Simulation summary

TiVO4 (I-4m2), (100) surface, 5.6 Å film by GGA-PBE => density of states within about 0.2 eV of the Fermi level 0.278 states/eV per atom, spin polarisation near the Fermi level 79.49 %, largest spin moment on one atom 0.799 μB
Ag₃Co₃Cu₃InPd₂ (P3m1, #156) by GGA-PBE (remark: doubtful: it includes the strain energy of another functional's geometry) => energy of mixing from CoAgCuIn and CoAgCuPd in the P3m1 structure -49.09 meV/atom
Al₃Co (Pm3̄m, #221), (111) surface plane, t_film = 6.5 Å by GGA-PBEsol => surface energy 1.05 J/m²
As₄Ga₂In₃P (Imm2, #44) by GGA-PBE (remark: doubtful) => elastic Debye temperature 272.1 K
Sc2AlInN4 (Pmmm) by r²SCAN => electron effective mass 0.33 electron masses
high-temperature lanthanum orthoborate, (010) surface plane, t_film = 5.1 Å by HSE06+D3(BJ) => electron affinity 2.38 eV
CoPt, slab cut parallel to the (110) plane, thickness ~11 Å, Si replacing the outermost Pt atoms by GGA-PBEsol => mean distance to the nearest neighbour 2.498 Å, height between the outermost atoms 9.131 Å, distance from a replaced site to the nearest atom of the rest of the film 2.406 Å
hafnium zirconate (HfZrO₄) (P2₁/m, #11), (010) surface plane, t_film = 3.6 Å by GGA-PBEsol => mean distance to the nearest neighbour 1.982 Å, distance between the film's outermost nuclei 1.919 Å, shortest distance between two atoms 1.979 Å
Mg3SSeTe (P3m1), (11-20) surface, 10.6 Å film by HSE06@PBE => calculated smallest direct gap 2.942 eV
magnesium indium selenide (MgIn₂Se₄) (R3̄m, #166), two-dimensional structure, 2-layer slab by r2SCAN+D4 => calculated smallest direct gap 1.044 eV
MoReS₄ (Pmma, #51), two-dimensional structure, 2-layer slab by PBE+D3(BJ) => cleavage energy 0.60 J/m²
Al₃AsIn₃Sb₅ (Pmm2, #25), neutral Sb on the In site (site 3 of 3), 24-atom supercell, referenced to the pure elements by r2SCAN+D3(BJ) (remark: doubtful: it includes the strain energy of another functional's geometry) => formation energy 1.88 eV
CCsNS (Pnma, #62) by HSE => calculated widest gap near the Fermi level 5.447 eV, calculated gap between filled and empty levels 5.447 eV
bct indium metal, (101) surface plane, t_film = 16.6 Å by GGA-PBEsol => density of states within about 0.2 eV of the Fermi level 0.508 states/eV per atom
tantalum monophosphide (TaP) (P6̄m2, #187), (112̄0) surface plane, t_film = 13.1 Å by MACE-MPA-0 (machine-learned potential) => surface energy 2.01 J/m²
CeH₉Y₂ (P3̄m1, #164), neutral H vacancy (next to 1 Ce, 10 H and 3 Y), 36-atom simulation cell by GGA-PBEsol (remark: doubtful) => density of states within about 0.4 eV of the Fermi level 0.496 states/eV per atom, spin polarisation near the Fermi level 30.00 %, net spin moment of the cell 1.813 μB